PET-OMat-S (machine-learned potential) predicts that ordered Sc$_{0.8}$In$_{0.2}$N in C2/m (-2% uniaxial strain along [100]) has an energy relative to the unstrained cell of 4.990 meV/atom and a uniaxial stress, positive in tension of -6.750 GPa.

GGA-PBEsol gives Na$_{4}$SnO$_{4}$ (sodium orthostannate) in P$\bar{1}$ (-4.5% uniaxial strain along [001]) an energy relative to the unstrained cell of 4.981 meV/atom and a uniaxial stress, positive in tension of -2.234 GPa.

MACE-MPA-0 (machine-learned potential) predicts that Mg$_{4}$ReN$_{4}$ in P$\bar{4}$3m (-1.5% biaxial strain in the (001) plane) has an energy relative to the unstrained cell of 4.038 meV/atom and a mean in-plane stress, positive in tension of -3.500 GPa.

PET-OMat-S+D3(BJ) (machine-learned potential) gives ordered Cd$_{0.25}$Zn$_{0.75}$S in P3m1 (+1.5% biaxial strain in the (0001) plane) an energy relative to the unstrained cell of 3.744 meV/atom and a mean in-plane stress, positive in tension of 1.886 GPa.